gaseous Pt(OAc)2 by PBE0-D3(BJ) → dipole moment 0.00 D, HOMO energy -7.00 eV, calculated HOMO-LUMO gap 5.63 eV, zero-point energy 274.0 kJ/mol, standard entropy at 298 K 417 J/(mol K), harmonic wavenumber of the strongest infrared band 1551 cm-1
two-atom system of uncharged Ar and In in free space, lowest-lying state found, taken as positive with the positive pole at In by scalar-relativistic r²SCAN → dipole moment (0.25 Å apart) 1.73 D, dipole moment (0.3 Å apart) 2.25 D, dipole moment (0.35 Å apart) -2.68 D, dipole moment (0.4 Å apart) -4.11 D, dipole moment (0.45 Å apart) -3.48 D, dipole moment (0.5 Å apart) -3.13 D